First-principles data

| Formula | Symmetry | Functional | Result |
|---|---|---|---|
| Li5V2N5 | C2/m, monoclinic | r2SCAN with spin–orbit coupling | band gap Eg including spin-orbit coupling (r2SCAN) 1.61 eV |
| CaLa | P-3m1, trigonal | r²SCAN | mean atomic volume 41.1 Å^3/atom |